Simulation summary

| Compound | Symmetry | System | Method | Density of electronic states g(E) within roughly 0.4 eV on either side of the Fermi level [states/eV per atom] |
|---|---|---|---|---|
| Sc3GeS2 | P-3m1 | Bi substituting for Ge, 1 in 4 | DFT (LDA) | 0.452 |
| ordered Si0.5Ge0.5 | R3 | point defect V_Ge (q = 0) (next to 4 Si), 32-atom supercell | DFT-PBEsol | 0.211 |